Calculated properties

Q: What does r2SCAN give for tetragonal In2AuCu5 [I4/mmm, No. 139]?
A: The mean atomic volume is 14.7 Å³ per atom.

Task: estimate the LDA result for orthorhombic NiCu2W [Pmmm, No. 47].
Answer: formation energy 0.24 eV/atom

Task: estimate the LDA result for TiNb4 [R-3m].
Answer: N(E) within ~0.2 eV of E_F 1.570 states/eV per atom

Q: What does PBEsol give for Ti4CO [P2/m]?
A: The mean atomic volume is 12.3 Å³ per atom.